Computed values

crystal & symmetry & case & theory & remark & ²⁷Al nuclear quadrupole coupling constant (NQCC) [MHz] & spin density integrated over the atom's Voronoi cell [electrons] \\
\hline
wurtzite AlN & P6_3mc & point defect N_Al, charge +1, spin 1/2, about Cs symmetry, nucleus: Al with 4 N at 1.86 to 2.09 Å, 3.09 Å from the atom with the most spin, mean of 2 alike & r²SCAN on HSE06 geometries & - & 10.4 & 0.005 \\
alpha-Al2O3 & - & point defect O_i, charge -1, spin 1/2, about C2 symmetry, nucleus: Al with 6 O at 1.84 to 2.06 Å, 1.84 Å from the atom with the most spin, mean of 2 alike & PBEsol on HSE06 geometries & this charge is never the stable one & -8.00 & -0.004 \\